Formula & Symmetry & Case & Method & Remark & Result \\
\hline
C18H12N6O4Zn & No. 5 & electrons in the conduction band & HSE06 + SOC & The electrons are so heavy that they may hop rather than move in bands, which the calculation assumes & thermoelectric power (TEP) at 600 K with doping of 1e+18 per cubic centimetre -740 μV K⁻¹; thermoelectric power (TEP) at 600 K with doping of 1e+19 per cubic centimetre -542 μV K⁻¹; thermoelectric power (TEP) at 600 K with doping of 1e+20 per cubic centimetre -343 μV K⁻¹; thermoelectric power (TEP) at 600 K with doping of 1e+21 per cubic centimetre -140 μV K⁻¹ \\
KNa2AuO2 & No. 58 & electrons in the conduction band & HSE06 + SOC & - & thermoelectric power (TEP) at 600 K with doping of 1e+18 per cubic centimetre -719 μV K⁻¹; thermoelectric power (TEP) at 600 K with doping of 1e+19 per cubic centimetre -520 μV K⁻¹; thermoelectric power (TEP) at 600 K with doping of 1e+20 per cubic centimetre -324 μV K⁻¹; thermoelectric power (TEP) at 600 K with doping of 1e+21 per cubic centimetre -139 μV K⁻¹ \\
Sr2RhTaO6 & No. 87 & electrons in the conduction band & HSE06 + SOC & - & thermoelectric power (TEP) at 600 K with doping of 1e+18 per cubic centimetre -623 μV K⁻¹; thermoelectric power (TEP) at 600 K with doping of 1e+19 per cubic centimetre -424 μV K⁻¹; thermoelectric power (TEP) at 600 K with doping of 1e+20 per cubic centimetre -230 μV K⁻¹; thermoelectric power (TEP) at 600 K with doping of 1e+21 per cubic centimetre -89 μV K⁻¹ \\
Sr2BiScO6 & P21/c & holes & r2SCAN + SOC & - & thermoelectric power (TEP) at 600 K with doping of 1e+18 per cubic centimetre 855 μV K⁻¹; thermoelectric power (TEP) at 600 K with doping of 1e+19 per cubic centimetre 657 μV K⁻¹; thermoelectric power (TEP) at 600 K with doping of 1e+20 per cubic centimetre 459 μV K⁻¹; thermoelectric power (TEP) at 600 K with doping of 1e+21 per cubic centimetre 262 μV K⁻¹ \\
BiCd2O2(AsO4) & No. 36 & hole carriers & r2SCAN + SOC & The holes are so heavy that they may hop rather than move in bands, which the calculation assumes & thermoelectric power (TEP) at 600 K with doping of 1e+18 per cubic centimetre 830 μV K⁻¹; thermoelectric power (TEP) at 600 K with doping of 1e+19 per cubic centimetre 632 μV K⁻¹; thermoelectric power (TEP) at 600 K with doping of 1e+20 per cubic centimetre 433 μV K⁻¹; thermoelectric power (TEP) at 600 K with doping of 1e+21 per cubic centimetre 233 μV K⁻¹ \\
PbTe2 & No. 205 & hole carriers & r2SCAN + SOC & The undoped crystal's own electrons and holes change the coefficient by 10 μV/K or more up to 10¹⁹ per cm³ at 300 K, up to 10¹⁹ at 600 K and up to 10²⁰ at 900 K, and the second set's often at heavier doping and lower temperature too. Those values hang on the gap, and on giving electrons and holes the same relaxation time. r2SCAN can close a real gap. HSE06 gives these bands no gap & thermoelectric power (TEP) at 600 K with doping of 1e+18 per cubic centimetre 33 μV K⁻¹; thermoelectric power (TEP) at 600 K with doping of 1e+19 per cubic centimetre 62 μV K⁻¹; thermoelectric power (TEP) at 600 K with doping of 1e+20 per cubic centimetre 86 μV K⁻¹ \\
La3Ta2N5Se2 & No. 139 & hole carriers & HSE06 + SOC & - & thermoelectric power (TEP) at 600 K with doping of 1e+18 per cubic centimetre 543 μV K⁻¹; thermoelectric power (TEP) at 600 K with doping of 1e+19 per cubic centimetre 351 μV K⁻¹; thermoelectric power (TEP) at 600 K with doping of 1e+20 per cubic centimetre 173 μV K⁻¹; thermoelectric power (TEP) at 600 K with doping of 1e+21 per cubic centimetre 68 μV K⁻¹ \\
Ba2MgBiSb & No. 36 & hole carriers & r2SCAN + SOC & The undoped crystal's own electrons and holes change the coefficient by 10 μV/K or more up to 10¹⁸ per cm³ at 900 K, and the second set's often at heavier doping and lower temperature too. Those values hang on the gap, and on giving electrons and holes the same relaxation time. r2SCAN usually makes a gap too narrow. HSE06 gives these bands a gap of 0.82 eV & thermoelectric power (TEP) at 600 K with doping of 1e+18 per cubic centimetre 535 μV K⁻¹; thermoelectric power (TEP) at 600 K with doping of 1e+19 per cubic centimetre 342 μV K⁻¹; thermoelectric power (TEP) at 600 K with doping of 1e+20 per cubic centimetre 167 μV K⁻¹; thermoelectric power (TEP) at 600 K with doping of 1e+21 per cubic centimetre 45 μV K⁻¹ \\
Cu2CdSnTe3Se & No. 8 & electrons in the conduction band & r2SCAN + SOC & The undoped crystal's own electrons and holes change the coefficient by 10 μV/K or more up to 10¹⁹ per cm³ at 300 K, up to 10¹⁹ at 600 K and up to 10²⁰ at 900 K, and the second set's often at heavier doping and lower temperature too. Those values hang on the gap, and on giving electrons and holes the same relaxation time. r2SCAN usually makes a gap too narrow. HSE06 gives these bands a gap of 0.51 eV & thermoelectric power (TEP) at 600 K with doping of 1e+18 per cubic centimetre -61 μV K⁻¹; thermoelectric power (TEP) at 600 K with doping of 1e+19 per cubic centimetre -103 μV K⁻¹; thermoelectric power (TEP) at 600 K with doping of 1e+20 per cubic centimetre -96 μV K⁻¹ \\
SrLa2F8 & No. 8 & hole carriers & r2SCAN + SOC & - & thermoelectric power (TEP) at 600 K with doping of 1e+18 per cubic centimetre 790 μV K⁻¹; thermoelectric power (TEP) at 600 K with doping of 1e+19 per cubic centimetre 592 μV K⁻¹; thermoelectric power (TEP) at 600 K with doping of 1e+20 per cubic centimetre 394 μV K⁻¹; thermoelectric power (TEP) at 600 K with doping of 1e+21 per cubic centimetre 201 μV K⁻¹ \\
Ag2SiTe3 & Cc & electrons & r2SCAN + SOC & The undoped crystal's own electrons and holes change the coefficient by 10 μV/K or more up to 10¹⁹ per cm³ at 900 K, and the second set's often at heavier doping and lower temperature too. Those values hang on the gap, and on giving electrons and holes the same relaxation time. r2SCAN usually makes a gap too narrow. HSE06 gives these bands a gap of 0.94 eV & thermoelectric power (TEP) at 600 K with doping of 1e+18 per cubic centimetre -373 μV K⁻¹; thermoelectric power (TEP) at 600 K with doping of 1e+19 per cubic centimetre -214 μV K⁻¹; thermoelectric power (TEP) at 600 K with doping of 1e+20 per cubic centimetre -152 μV K⁻¹; thermoelectric power (TEP) at 600 K with doping of 1e+21 per cubic centimetre -69 μV K⁻¹ \\
strontium hydrogen selenite & No. 2 & electrons in the conduction band & r2SCAN + SOC & The electrons are so heavy that they may hop rather than move in bands, which the calculation assumes & thermoelectric power (TEP) at 600 K with doping of 1e+18 per cubic centimetre -801 μV K⁻¹; thermoelectric power (TEP) at 600 K with doping of 1e+19 per cubic centimetre -603 μV K⁻¹; thermoelectric power (TEP) at 600 K with doping of 1e+20 per cubic centimetre -404 μV K⁻¹; thermoelectric power (TEP) at 600 K with doping of 1e+21 per cubic centimetre -208 μV K⁻¹ \\
SrZnSn & P63/mmc & electrons & HSE06 + SOC & - & thermoelectric power (TEP) at 600 K with doping of 1e+18 per cubic centimetre -27 μV K⁻¹; thermoelectric power (TEP) at 600 K with doping of 1e+19 per cubic centimetre -30 μV K⁻¹; thermoelectric power (TEP) at 600 K with doping of 1e+20 per cubic centimetre -58 μV K⁻¹; thermoelectric power (TEP) at 600 K with doping of 1e+21 per cubic centimetre -107 μV K⁻¹ \\
BeGeN2 & I-42d & electrons & HSE06 + SOC & - & thermoelectric power (TEP) at 600 K with doping of 1e+18 per cubic centimetre -546 μV K⁻¹; thermoelectric power (TEP) at 600 K with doping of 1e+19 per cubic centimetre -350 μV K⁻¹; thermoelectric power (TEP) at 600 K with doping of 1e+20 per cubic centimetre -168 μV K⁻¹; thermoelectric power (TEP) at 600 K with doping of 1e+21 per cubic centimetre -51 μV K⁻¹ \\
Al4(P2S6)3 & No. 5 & hole carriers & HSE06 + SOC & - & thermoelectric power (TEP) at 600 K with doping of 1e+18 per cubic centimetre 730 μV K⁻¹; thermoelectric power (TEP) at 600 K with doping of 1e+19 per cubic centimetre 532 μV K⁻¹; thermoelectric power (TEP) at 600 K with doping of 1e+20 per cubic centimetre 336 μV K⁻¹; thermoelectric power (TEP) at 600 K with doping of 1e+21 per cubic centimetre 153 μV K⁻¹ \\
Sr4Mg3F14 & No. 189 & electrons in the conduction band & HSE06 + SOC & - & thermoelectric power (TEP) at 600 K with doping of 1e+18 per cubic centimetre -502 μV K⁻¹; thermoelectric power (TEP) at 600 K with doping of 1e+19 per cubic centimetre -306 μV K⁻¹; thermoelectric power (TEP) at 600 K with doping of 1e+20 per cubic centimetre -129 μV K⁻¹ \\